First-principles data

A Pt-for-Al substitution in Co2AlSi2 in No. 164 (1 in 6) was studied in LDA, where its D(E) averaged from about 0.4 eV below to about 0.4 eV above E_F equals 0.451 states/eV per atom.

Within DD-PBE0, a P-for-S substitution (site 1 of 3) in Cd2Zn4S3Se3 in No. 156 (1 in 12) is found to have a calculated HOMO-LUMO energy gap ΔE_HL of 0.000 eV.

A neutral Ga-on-Si antisite defect (site 2 of 3) in Sr2Pt3GaSi4 in No. 115 (30-atom cell, from the pure elements) was studied in PET-MAD-S 1.6 (machine-learned potential), where its formation energy equals 0.09 eV.

Within HSE06, CrInSe3 in No. 36 is found to have a calculated bandgap of 0.87 eV.

Within TPSS, HfVCo2Si2 in No. 31 is found to have a D(E) averaged from about 0.4 eV below to about 0.4 eV above E_F of 0.774 states/eV per atom.

ordered In0.5Al0.5Se in No. 160 was studied in r²SCAN, where its enthalpy of formation equals -0.71 eV per atom.

a (110)-oriented TaAu4 surface in No. 139 (6.2 Å film) was studied in HSE12s, where its D(E) averaged from about 0.2 eV below to about 0.2 eV above E_F equals 0.411 states/eV per atom.

Within GGA-PBEsol, a neutral Zr vacancy defect (site 1 of 2) in Zr2Nb2WC5 in No. 8 (30-atom cell) is found to have a D(E) averaged from about 0.4 eV below to about 0.4 eV above E_F of 0.293 states/eV per atom.

a (110)-oriented SrGaBi surface in No. 62 (8.4 Å film) was studied in HSE06, where its D(E) averaged from about 0.2 eV below to about 0.2 eV above E_F equals 0.157 states/eV per atom.

Li2ZnGeS4 in No. 7 was studied in r²SCAN, where its unit cell dimension a equals 6.248 Å, its b-axis lattice constant equals 6.542 Å and its cell parameter along the c axis equals 10.02 Å.

Mg3Si2 in No. 127 was studied in TM, where its D(E) averaged from about 0.4 eV below to about 0.4 eV above E_F equals 0.278 states/eV per atom.

A neutral Se vacancy in Mg2Cd2S3Se in R3m (32-atom cell) was studied in HSE06, where its calculated largest E_g near the Fermi energy equals 1.934 eV and its calculated HOMO-LUMO energy gap ΔE_HL equals 1.934 eV.

A neutral Zn vacancy (site 4 of 4) in Mg4Zn4S7Se in Pm (32-atom cell) was studied in GGA-PBEsol, where its calculated largest E_g near the Fermi energy equals 2.255 eV and its calculated HOMO-LUMO energy gap ΔE_HL equals 0.000 eV.

Within TM, Ba4Hf2ZrTiS12 in No. 107 is found to have a direction-averaged hole mass m_h (harmonic mean) of 0.599 m0.

Within HSE06, Mg2Pt6B in No. 225 (remark: doubtful: it includes the strain energy of another functional's geometry) is found to have an enthalpy of formation of -0.81 eV per atom.

Cr substituting for Nb in A15 Nb3Pt in Pm-3n (1 in 24) was studied in r2SCAN+rVV10, where its D(E) averaged from about 0.4 eV below to about 0.4 eV above E_F equals 0.979 states/eV per atom, its spin polarisation near the Fermi level equals 3.53 %, its total magnetization of the cell equals 3.204 Bohr magnetons and its largest local spin magnetic moment μ_spin equals 2.857 Bohr magnetons.

A neutral Se-on-Te antisite in Hg2Zn2Se3Te in P-4m2 (32-atom cell, from the pure elements) was studied in r²SCAN, where its formation energy equals -0.27 eV.

A neutral Sr vacancy defect (site 1 of 2) in Sr8AuAs5 in No. 82 (28-atom cell, from the pure elements) was studied in MACE-MPA-0 (machine-learned potential), where its formation energy equals 3.04 eV.

Within LDA, Mg2ScCu in No. 12 is found to have a D(E) averaged from about 0.4 eV below to about 0.4 eV above E_F of 0.690 states/eV per atom.

Within r2SCAN+rVV10, Cl substituting for S in W2STe3 in Pmn21 (1 in 4) is found to have a substitution energy of 1.43 eV.

Ti3Ir2NiGa3 in No. 189 was studied in GGA-PBEsol, where its elastic modulus C33 equals 270.8 GPa, its elastic modulus C44 equals 101.5 GPa, its ν_H equals 0.289, its polycrystalline longitudinal sound velocity equals 5.533 km/s, its isotropic aggregate V_S equals 3.012 km/s and its Debye temperature (elastic) equals 412.1 K.

The (11-20) surface of Ni3Ag3Sn2 in R-3m (10.9 Å film) was studied in HSE06, where its D(E) averaged from about 0.2 eV below to about 0.2 eV above E_F equals 0.338 states/eV per atom.

BeGaAlSe4 in I-4 was studied in HSE06, where its calculated largest E_g near the Fermi energy equals 2.785 eV and its calculated HOMO-LUMO energy gap ΔE_HL equals 2.785 eV.

Within r²SCAN, a Mn-for-Cu substitution in Cu3Sn in No. 194 (5.56% Mn) is found to have a unit cell dimension a of 5.540 Å, a cell parameter along the c axis of 4.278 Å, an average distance from the dopant site to its 12 nearest neighbors of 2.726 Å and a per-atom volume change ΔV/V_0 of 1.197 %.

Within r²SCAN, Zr3SiO8 in No. 121 is found to have a unit cell dimension a of 4.966 Å and a cell parameter along the c axis of 10.46 Å.

Within r²SCAN, CuGaTeS in No. 9 is found to have an atomic volume of 22.6 Å³ per atom.

ZrSnSe4 in No. 13 was studied in rev-vdW-DF2, where its enthalpy of formation equals -0.80 eV per atom.

ScPdIn2 in C2/m was studied in PET-MAD-S 1.6 (machine-learned potential), where its Voigt–Reuss–Hill shear modulus equals 25.97 GPa, its VRH-averaged elastic modulus E equals 69.46 GPa, its ν_H equals 0.337, its polycrystalline longitudinal sound velocity equals 3.673 km/s, its isotropic aggregate V_S equals 1.819 km/s and its Debye temperature (elastic) equals 223.4 K.

Within r2SCAN+D3(BJ), ZrHf2SeS5 in Cm is found to have an enthalpy of formation of -1.83 eV per atom.

Within r²SCAN, a neutral N vacancy defect (3-fold site) in LaZn3N3 in No. 194 (42-atom cell, from the pure elements) is found to have a formation energy of 2.85 eV.

KUF6 in No. 148 was studied in GGA-PBEsol, where its net magnetization equals 0.12 Bohr magnetons per atom.

Within r²SCAN, AgZnGaS3 in No. 8 is found to have an electron effective mass m* of 0.19 m0.